Simulation summary

HISS predicts that an O vacancy with 2 N in place of 2 O beside it near the interface of SiO2 on the polar faces of GaN (amorphous SiO2 on GaN(0001) (Ga face), interface no. 1, 0.7 Å from the interface into the SiO2) (remark: one site in one model; one charge is only metastable; the defect moves or rebonds away from this site; includes a wider rearrangement of the stack; the same calculation in HSE06 missed its lab check) has a -1/-2 CTL relative to the GaN VBM of 4.50 eV.

r²SCAN gives V_N near the interfaces of Si3N4 on polar-terminated GaN (GaN (0001) Ga-face against Si3N4, interface 1, 1.4 Å into GaN, site bonded to 4 Ga) (remark: one site in one model; one charge is only metastable; a lower state of another sort isn't counted; the same calculation in HSE06 missed its lab check) a 0/-1 CTL relative to the GaN VBM of 2.62 eV.